First-principles data

CuMoO4 (Cmcm), neutral O interstitial, 36-atom cell
functional: r2SCAN+rVV10
total magnetization of the cell: 6 μB
largest single-site spin moment (m_max): 0.713 μB

tetragonal C2 Ca1 Co1 Fe1 (I-4m2, No. 119), point defect B_C, 10% B doping
functional: AM05
N(E) within ~0.4 eV of EF: 0.413 states/eV per atom

tetragonal Hf1 Sc1 Zr2 (P4/mmm, No. 123), point defect Ta_Hf, site fraction 1/8
functional: r²SCAN
N(E) within ~0.4 eV of EF: 1.355 states/eV per atom

Ni5CuAl4 (P4/mmm)
functional: HSEsol
remark: doubtful
N(E) within ~0.2 eV of EF: 0.312 states/eV per atom

orthorhombic Cd1 Hg2 S3(100) slab (Cmc21, No. 36), d_slab = 12.4 Å
functional: GGA-PBEsol
E_surf: 0.21 J/m²

Y4Ag2ZnAl (R-3m), (10-10) surface, 7.3 Å film
functional: r2SCAN+SOC
N(E) within ~0.2 eV of EF: 0.906 states/eV per atom

monoclinic Ir3 Ni4 Pt1 Si8 (Pm, No. 6), point defect V_Ni[0] (site 2 of 4), 32-atom simulation cell, with respect to the elemental phases
functional: PET-OMat-S (machine-learned potential)
E_f: 2.35 eV

tetragonal Cu3 Sc1 Y2(101) slab (P4/mmm, No. 123), d_slab = 12.7 Å
functional: r²SCAN
E_surf: 1.53 J/m²